Calculated properties

formula & space group & case & theory & remark & result \\
\hline
Ir5Fe & Cm, No. 8 & (010) surface plane, 6.8 Å thick layer & LDA & - & calculated band gap 0.00 eV \\
Ir2Ti2Ca & I4/mmm, No. 139 & V_Ca^{0} center, simulation box of 25 atoms & r²SCAN & - & average outward relaxation of the first-neighbor shell around the defect 0.004 Å; largest displacement of a host atom 0.048 Å \\
Zn2Ge3O8 & C2/m, No. 12 & (100) surface plane, 4.8 Å thick layer & GW (G0W0 from PBE) & - & calculated lowest direct bandgap 5.662 eV \\
La2GeI2 & R-3m, No. 166 & 2D form, 1-layer & MACE-MPA-0 (machine-learned potential) & doubtful: it includes the strain energy of another functional's geometry & formation energy per atom -1.40 eV/atom \\
YTiVIr2 & F222 & - & vdW-DF3-opt2 & - & average volume per atom 18.4 A^3/atom \\
CuIrS2 & P2/m & (100) surface, 17.7 Å film & HSE06 & - & avg. NN distance rNN 2.305 Å; film thickness t from the outermost nuclear positions 17.03 Å; shortest interatomic distance 2.183 Å \\
ZrS2 & - & V substituting for Zr in a sheet, 6.25% V & HSE06 & doubtful & calculated largest gap near EF 1.448 eV; calculated E_LUMO − E_HOMO 1.448 eV \\
TiGeO4 & C2/m & (100) surface, 9.3 Å film & r²SCAN & - & IP 6.43 eV \\
dittmarite-type KH2NiPO5 & - & (100) surface plane, 8.3 Å thick layer & HSE06 & - & film thickness t from the outermost nuclear positions 7.761 Å; shortest interatomic distance 0.971 Å \\
W2IrRh & I4/mmm & (100) surface, 5.8 Å film & HSE06 & - & work function 4.63 eV \\
Au2NiSc3 & P4/mmm, No. 123 & Cu_Au center, 1/8 substitution & LDA & doubtful: it includes the strain energy of another functional's geometry & ΔE_sub 1.11 eV \\
Al3PSb2 & Pm, No. 6 & As_Sb center (site 4 of 4), 1/16 substitution & DD-RSH-CAM & - & calculated largest gap near EF 1.307 eV; calculated E_LUMO − E_HOMO 1.307 eV \\
Al4AuPdY2 & Amm2, No. 38 & - & WC & doubtful: it includes the strain energy of another functional's geometry & formation energy per atom -0.78 eV/atom \\
Rb3CrH6 & Fm-3m & neutral Cr vacancy, 40-atom cell & optB86b-vdW+SOC & - & calculated largest gap near EF 1.703 eV; calculated E_LUMO − E_HOMO 0.000 eV \\
AlFe2 & P-3m1, No. 164 & - & LDA & - & lowest zone-centre optic mode frequency (negative when imaginary) 199.8 cm⁻¹ \\
Bi2ZnBa2 & Cmc2_1, No. 36 & (100) surface plane, 7.3 Å thick layer & HSE06 & - & calculated band gap 0.81 eV \\
Al3GaN3P & Pm, No. 6 & Cd_Ga center, 1/4 substitution & PBEsol & doubtful & total spin magnetic moment of the cell 0.246 μ_B; max. atomic spin moment ms 0.034 μ_B \\
MgCdZn2Se4 & P3m1 & Bi substituting for Zn (site 1 of 2), 1 in 8 & r²SCAN & doubtful: the moment doesn't fit the electron count, so bands are partly filled on this k-mesh & total spin magnetic moment of the cell 0.889 μ_B; max. atomic spin moment ms 0.292 μ_B \\
Cu2VNbGe4 & P4mm, No. 99 & - & r2SCAN+rVV10+SOC & - & D(E) averaged from about 0.4 eV below to about 0.4 eV above EF 0.264 states/eV per atom \\
Sn3SeTe2 & P-3m1 & S substituting for Se, 1 in 4 & r²SCAN & doubtful: the cells may differ in a second way, such as a distortion that only some of them made, so their differences needn't come from the stated change & a-axis length 4.523 Å; c 10.75 Å; average nearest-neighbor distance at the 6-coordinate dopant site 3.054 Å; atomic volume change ΔΩ/Ω0 2.169 % \\
Pt2Sn2TiSe10 & - & V_Se^{0} center (next to 1 Sn and 2 Ti) in a sheet, simulation box of 30 atoms & optB88-vdW & - & work function 4.98 eV \\
GaAl3CoRuSc3 & P-6, No. 174 & - & r²SCAN & - & average volume per atom 16.6 A^3/atom \\
VTiC & R3m, No. 160 & (11-20) surface plane, 7.5 Å thick layer & rVV10 & - & D(E) averaged from about 0.2 eV below to about 0.2 eV above EF 0.998 states/eV per atom \\
YGa2Sb & P4/mmm & Bi substituting for Sb, 1 in 8 & HSE06 & - & ΔE_sub 0.37 eV \\